DFT results

formula, space group, system, functional, remark, result
hafnium zirconium oxide (HfZrO₄), "Pc, monoclinic", "substitutional Rh on the Hf site (Rh_Hf), polar orthorhombic phase, Hf and Zr in alternate (001) planes, charge 0, spin 1/2, about C1 symmetry, nucleus: Zr with 7 O at 2.08 to 2.30 Å, 3.65 Å from the atom with the most spin", HSE06, -, net spin on the atom (in its Voronoi cell) 0.003 electrons; net s spin on the atom (in its PAW sphere) 0.001 electrons; net p spin on the atom (in its PAW sphere) 0.001 electrons; net d spin on the atom (in its PAW sphere) 0.001 electrons
zincblende GaP, "F4̄3m, cubic", "Si-Te pair (Si_Ga–Te_P), charge +1, spin 1/2, about C3v symmetry, nucleus: P with 4 Ga at 2.36 to 2.37 Å, 5.88 Å from the atom with the most spin, mean of 6 alike", DD-PBE0 on HSE06 geometries, this charge is never the stable one, net spin on the atom (in its Voronoi cell) 0.005 electrons
ferroelectric orthorhombic HfO₂, -, "F-F pair (F_O–F_O), charge -1, spin 1/2, on the O site with 3 Hf at a mean 2.10 Å and the O site with 4 Hf at a mean 2.18 Å, about C1 symmetry, nucleus: Hf with 7 O at 2.03 to 2.27 Å, 5.87 Å from the atom with the most spin", DD-PBE0 on HSE06 geometries, this charge is never the stable one; the electron may be partly the host's own, net spin on the atom (in its Voronoi cell) 0.003 electrons
baddeleyite (ZrO₂), -, "Mg-vacancy pair (Mg_Zr–Va_O), charge -1, spin 1/2, on the O site with 3 Zr at a mean 2.09 Å, about C1 symmetry, nucleus: Zr with 6 O at 2.04 to 2.26 Å, with the most spin", DD-PBE0 on HSE06 geometries, -, net spin on the atom (in its Voronoi cell) 0.362 electrons
diamond-cubic Ge, -, "substitutional Cu atom (Cu_Ge), at the measured lattice, charge -2, spin 1/2, about Cs symmetry, nucleus: Ge with 4 Ge at 2.44 to 2.46 Å, 6.0 Å from the atom with the most spin", HSE06, probably depends on the cell's size; sensitive to the k-mesh, net spin on the atom (in its Voronoi cell) 0.016 electrons; net s spin on the atom (in its PAW sphere) 0.002 electrons; net p spin on the atom (in its PAW sphere) 0.010 electrons
4H-SiC, -, "B-S pair (B_Si–S_C), 4H polytype, charge 0, spin 1/2, on the hexagonal site of C and the hexagonal site of Si, about Cs symmetry, nucleus: C with 4 Si at 1.89 Å, 3.57 Å from the atom with the most spin, mean of 2 alike", r²SCAN on HSE06 geometries, the cell is far too small for this state; sensitive to the k-mesh, net spin on the atom (in its Voronoi cell) 0.006 electrons
wurtzite GaN, "P6₃mc, hexagonal", "Ca-Cd pair (Ca_Ga–Cd_Ga), charge -1, spin 1/2, about Cs symmetry, nucleus: Cd with 4 N at 2.15 to 2.18 Å, part of the defect, 2.18 Å from the atom with the most spin", r²SCAN on HSE06 geometries, -, net spin on the atom (in its Voronoi cell) 0.022 electrons
rutile SnO₂, "P4₂/mnm, tetragonal", "substitutional Ag on the Sn site (Ag_Sn), charge -1, spin 1, about D2h symmetry, nucleus: Ag with 6 O at 2.12 to 2.14 Å, part of the defect and with the most spin", PBEsol on HSE06 geometries, -, net spin on the atom (in its Voronoi cell) 0.776 electrons
wurtzite AlN, P63mc, "Ca on Al's site next to a vacancy of N, charge +1, spin 1/2, about Cs symmetry, nucleus: Al with 4 N at 1.87 to 1.93 Å, 2.97 Å from the atom with the most spin, mean of 2 alike", DD-PBE0 on HSE06 geometries, -, net spin on the atom (in its Voronoi cell) 0.003 electrons
hafnon (HfSiO₄), -, "Ti-vacancy pair (Ti_Hf–Va_O), charge -2, spin 1, about Cs symmetry, nucleus: Si with 4 O at 1.58 to 1.65 Å, 3.16 Å from the atom with the most spin", DD-PBE0 on HSE06 geometries, -, net spin on the atom (in its Voronoi cell) 0.004 electrons
β-Si₃N₄, -, "substitutional vanadium on the Si site, charge -2, spin 3/2, about Cs symmetry, nucleus: Si with 4 N at 1.64 to 1.77 Å, 2.98 Å from the atom with the most spin", r²SCAN on HSE06 geometries, -, net spin on the atom (in its Voronoi cell) 0.007 electrons
zincite (ZnO), -, "Ag-Si pair (Ag_Zn–Si_Zn), charge +2, spin 1/2, about C1 symmetry, nucleus: Si with 4 O at 1.63 to 1.67 Å, part of the defect, 3.59 Å from the atom with the most spin", HSE06, -, net spin on the atom (in its Voronoi cell) 0.000 electrons
sapphire (Al₂O₃), -, "substitutional Pt on the Al site (Pt_Al), charge -1, spin 1, about C3 symmetry, nucleus: Pt with 6 O at 2.09 to 2.22 Å, part of the defect and with the most spin", r²SCAN on HSE06 geometries, -, net spin on the atom (in its Voronoi cell) 1.330 electrons
zincblende GaAs, "F4̄3m, cubic", "Fe interstitial defect (Feᵢ), charge +2, spin 2, about C3v symmetry, nucleus: Fe with 4 As at 2.48 to 2.61 Å and 6 Ga at 2.86 to 3.00 Å, part of the defect and with the most spin", HSE06, -, net spin on the atom (in its Voronoi cell) 3.421 electrons; net s spin on the atom (in its PAW sphere) 0.023 electrons; net p spin on the atom (in its PAW sphere) 0.025 electrons; net d spin on the atom (in its PAW sphere) 3.298 electrons
hexagonal La2O3, P-3m1, "Ni on La's site, charge +1, spin 2, about Cs symmetry, nucleus: La with 7 O at 2.37 to 2.76 Å, 3.93 Å from the atom with the most spin, mean of 2 alike", DD-PBE0 on HSE06 geometries, "a lower, rearranged state exists", net spin on the atom (in its Voronoi cell) 0.004 electrons
Si2N2O, Cmc21, "Mn on Si's site, charge 0, spin 3/2, about C1 symmetry, nucleus: Si with 1 O at 1.62 Å and 3 N at 1.72 to 1.73 Å, 2.97 Å from the atom with the most spin", HSE06, -, net spin on the atom (in its Voronoi cell) 0.007 electrons; net s spin on the atom (in its PAW sphere) 0.002 electrons; net p spin on the atom (in its PAW sphere) 0.004 electrons; net d spin on the atom (in its PAW sphere) 0.001 electrons
diamond cubic Si, Fd-3m, "Zn on Si's site next to interstitial Li, charge 0, spin 1/2, about C1 symmetry, nucleus: Si with 4 Si at 2.36 to 2.37 Å, 5.91 Å from the atom with the most spin", DD-PBE0 on HSE06 geometries, probably depends on the cell's size, net spin on the atom (in its Voronoi cell) 0.030 electrons